Simulation summary

| compound | space group | theory | remark | highest zone-center phonon frequency [cm⁻¹] |
|---|---|---|---|---|
| tetragonal NbW₂CrP₂ | P4mm | PET-OMat-S (machine-learned potential) | without LO-TO splitting | 350 |
| trigonal CrMnSe₂ | P3̄m1 | PET-OMat-S (machine-learned potential) | not the ground state; without LO-TO splitting | 213 |
| IrCoGe2 | P21 | DFT (PBEsol) | without LO-TO splitting | 285 |
| InGaS3 | C2/m | PET-OMAD-S (machine-learned potential) | without LO-TO splitting | 372 |
| Bi4Sb2Te9 | C2/m | MACE-MPA-0+D3(BJ) (machine-learned potential) | without LO-TO splitting | 165 |
| Ti3S4 | P63/m | PET-MAD-S 1.6 (machine-learned potential) | without LO-TO splitting | 392 |
| orthorhombic BeNi₃Al₂ | Cmmm | MACE-MPA-0 (machine-learned potential) | without LO-TO splitting | 448 |
| monoclinic PtNiCu₂ | C2/m | EAM (force field) | without LO-TO splitting | 285 |
| hexagonal Mg₃ZnIn₂ | P6̄2m | PET-MAD-S 1.6 (machine-learned potential) | without LO-TO splitting | 245 |
| trigonal GaBNSb | P3m1 | PET-MAD-S 1.6 (machine-learned potential) | without LO-TO splitting | 841 |
| WMoN2 | P3m1 | PET-MAD-S 1.6 (machine-learned potential) | without LO-TO splitting | 724 |
| NiTiCl6 | R3 | MACE-MPA-0+D3(BJ) (machine-learned potential) | without LO-TO splitting | 317 |
| rhombohedral Li₅Bi | R32 | SevenNet-l3i5 (machine-learned potential) | without LO-TO splitting | 342 |
| rhombohedral Cd₂Zn₃Se₂Te₃ | R3m | Stillinger-Weber (force field) | without LO-TO splitting | 300 |
| monoclinic ScInN₂ | C2/m | DFT (PBEsol) | without LO-TO splitting | 583 |
| WIrO4 | Cmmm | PET-MAD-S 1.6 (machine-learned potential) | without LO-TO splitting | 730 |